First-principles data

| compound | symmetry | theory | result |
|---|---|---|---|
| Ba6Ge2NF | P21/c | r²SCAN + spin-orbit coupling | valence-band spin splitting 0.00 meV; valence-band spin-splitting strength α_v 0.00 eV Å; CB spin splitting 0.00 meV; linear spin-splitting coefficient of the conduction band 0.00 eV Å |
| trigonal CsMgCoH₆ | P312 | r²SCAN + spin-orbit coupling | valence-band spin splitting 97 meV; CB spin splitting 3 meV; linear spin-splitting coefficient of the conduction band 0.10 eV Å |
| NaBa4B10O18ClF2 | P21/c | r²SCAN + spin-orbit coupling | valence-band spin splitting 0.00 meV; valence-band spin-splitting strength α_v 0.00 eV Å; CB spin splitting 0.00 meV; linear spin-splitting coefficient of the conduction band 0.00 eV Å |
| AuAsTe | Pca21 | r²SCAN + spin-orbit coupling | valence-band spin splitting 3 meV; CB spin splitting 13 meV |
| rhombohedral ordered Cd₁.₅Zn₁.₅B₂O₆ | R3 | r²SCAN + spin-orbit coupling | valence-band spin splitting 0.00 meV; CB spin splitting 0.00 meV |
| AlPO₄-31 | - | r²SCAN + spin-orbit coupling | valence-band spin splitting 0.00 meV; valence-band spin-splitting strength α_v 0.00 eV Å; CB spin splitting 0.00 meV; linear spin-splitting coefficient of the conduction band 0.00 eV Å |
| orthorhombic Li₂NiO₂ | - | r²SCAN + spin-orbit coupling | valence-band spin splitting 0.00 meV; valence-band spin-splitting strength α_v 0.00 eV Å; CB spin splitting 0.00 meV; linear spin-splitting coefficient of the conduction band 0.00 eV Å |
| Ba2LuAuO6 | Fm-3m | r²SCAN + spin-orbit coupling | valence-band spin splitting 0.00 meV; valence-band spin-splitting strength α_v 0.00 eV Å; CB spin splitting 0.00 meV; linear spin-splitting coefficient of the conduction band 0.00 eV Å |
| CsZn2In2F7 | R32 | r²SCAN + spin-orbit coupling | valence-band spin splitting 0.00 meV; CB spin splitting 0.00 meV |
| monoclinic RbBeInCl₄ | P2₁/m | r²SCAN + spin-orbit coupling | valence-band spin splitting 0.00 meV; valence-band spin-splitting strength α_v 0.00 eV Å; CB spin splitting 0.00 meV; linear spin-splitting coefficient of the conduction band 0.00 eV Å |
| Rb5AsS4Cl2 | Amm2 | r²SCAN + spin-orbit coupling | valence-band spin splitting 2 meV; CB spin splitting 0.00 meV |
| Si5O(PO4)6 | R-3 | r²SCAN + spin-orbit coupling | valence-band spin splitting 0.00 meV; valence-band spin-splitting strength α_v 0.00 eV Å; CB spin splitting 0.00 meV; linear spin-splitting coefficient of the conduction band 0.00 eV Å |
| triclinic C₁₃H₁₇ClN₄O | P1̄ | r²SCAN + spin-orbit coupling | valence-band spin splitting 0.00 meV; valence-band spin-splitting strength α_v 0.00 eV Å; CB spin splitting 0.00 meV; linear spin-splitting coefficient of the conduction band 0.00 eV Å |
| orthorhombic KNOF₂ | Pnma | r²SCAN + spin-orbit coupling | valence-band spin splitting 0.00 meV; valence-band spin-splitting strength α_v 0.00 eV Å; CB spin splitting 0.00 meV; linear spin-splitting coefficient of the conduction band 0.00 eV Å |
| Na2Ti9O19 | C2/m | r²SCAN + spin-orbit coupling | valence-band spin splitting 0.00 meV; valence-band spin-splitting strength α_v 0.00 eV Å; CB spin splitting 0.00 meV; linear spin-splitting coefficient of the conduction band 0.00 eV Å |
| triclinic C₁₄H₂₂Cl₄N₄ | P1̄ | r²SCAN + spin-orbit coupling | valence-band spin splitting 0.00 meV; valence-band spin-splitting strength α_v 0.00 eV Å; CB spin splitting 0.00 meV; linear spin-splitting coefficient of the conduction band 0.00 eV Å |
| triclinic C₄₀H₂₄F₄N₂O₈Rh₂ | P1̄ | r²SCAN + spin-orbit coupling | valence-band spin splitting 0.00 meV; valence-band spin-splitting strength α_v 0.00 eV Å; CB spin splitting 0.00 meV; linear spin-splitting coefficient of the conduction band 0.00 eV Å |
| Sr2InTaO6 | C2/m | r²SCAN + spin-orbit coupling | valence-band spin splitting 0.00 meV; valence-band spin-splitting strength α_v 0.00 eV Å; CB spin splitting 0.00 meV; linear spin-splitting coefficient of the conduction band 0.00 eV Å |
| BaAs2 | P21/c | r²SCAN + spin-orbit coupling | valence-band spin splitting 0.00 meV; valence-band spin-splitting strength α_v 0.00 eV Å; CB spin splitting 0.00 meV; linear spin-splitting coefficient of the conduction band 0.00 eV Å |
| monoclinic K₅Y₂Si₄O₁₃F | P2₁/m | r²SCAN + spin-orbit coupling | valence-band spin splitting 0.00 meV; valence-band spin-splitting strength α_v 0.00 eV Å; CB spin splitting 0.00 meV; linear spin-splitting coefficient of the conduction band 0.00 eV Å |
| NaLiInBr3 | P21/m | r²SCAN + spin-orbit coupling | valence-band spin splitting 0.00 meV; valence-band spin-splitting strength α_v 0.00 eV Å; CB spin splitting 0.00 meV; linear spin-splitting coefficient of the conduction band 0.00 eV Å |
| tetragonal La₂GeWO₈ | I4̄ | r²SCAN + spin-orbit coupling | valence-band spin splitting 19 meV; CB spin splitting 4 meV; linear spin-splitting coefficient of the conduction band 0.09 eV Å |
| Bi3SbO7 | P-1 | r²SCAN + spin-orbit coupling | valence-band spin splitting 0.00 meV; valence-band spin-splitting strength α_v 0.00 eV Å; CB spin splitting 0.00 meV; linear spin-splitting coefficient of the conduction band 0.00 eV Å |
| RuS3Cl8 | P-1 | r²SCAN + spin-orbit coupling | valence-band spin splitting 0.00 meV; valence-band spin-splitting strength α_v 0.00 eV Å; CB spin splitting 0.00 meV; linear spin-splitting coefficient of the conduction band 0.00 eV Å |
| Rb5CuAs2 | P63/mmc | r²SCAN + spin-orbit coupling | valence-band spin splitting 0.00 meV; valence-band spin-splitting strength α_v 0.00 eV Å; CB spin splitting 0.00 meV; linear spin-splitting coefficient of the conduction band 0.00 eV Å |
| triclinic C₂₈H₃₂CdN₂O₄P₂S₄ | P1̄ | r²SCAN + spin-orbit coupling | valence-band spin splitting 0.00 meV; valence-band spin-splitting strength α_v 0.00 eV Å; CB spin splitting 0.00 meV; linear spin-splitting coefficient of the conduction band 0.00 eV Å |
| Tl2Te2O5 | P21/c | r²SCAN + spin-orbit coupling | valence-band spin splitting 0.00 meV; valence-band spin-splitting strength α_v 0.00 eV Å; CB spin splitting 0.00 meV; linear spin-splitting coefficient of the conduction band 0.00 eV Å |
| orthorhombic In₂TeO₆ | Pnnm | r²SCAN + spin-orbit coupling | valence-band spin splitting 0.00 meV; valence-band spin-splitting strength α_v 0.00 eV Å; CB spin splitting 0.00 meV; linear spin-splitting coefficient of the conduction band 0.00 eV Å |
| monoclinic K₂La₂O(BO₃)₂ | P2₁/c | r²SCAN + spin-orbit coupling | valence-band spin splitting 0.00 meV; valence-band spin-splitting strength α_v 0.00 eV Å; CB spin splitting 0.00 meV; linear spin-splitting coefficient of the conduction band 0.00 eV Å |
| monoclinic Sr₃PdGa₁₀O₂₀ | C2/m | r²SCAN + spin-orbit coupling | valence-band spin splitting 0.00 meV; valence-band spin-splitting strength α_v 0.00 eV Å; CB spin splitting 0.00 meV; linear spin-splitting coefficient of the conduction band 0.00 eV Å |
| monoclinic Cs₂CaZn₂S₄ | C2/m | r²SCAN + spin-orbit coupling | valence-band spin splitting 0.00 meV; valence-band spin-splitting strength α_v 0.00 eV Å; CB spin splitting 0.00 meV; linear spin-splitting coefficient of the conduction band 0.00 eV Å |
| orthorhombic SrGaH₅ | Pnma | r²SCAN + spin-orbit coupling | valence-band spin splitting 0.00 meV; valence-band spin-splitting strength α_v 0.00 eV Å; CB spin splitting 0.00 meV; linear spin-splitting coefficient of the conduction band 0.00 eV Å |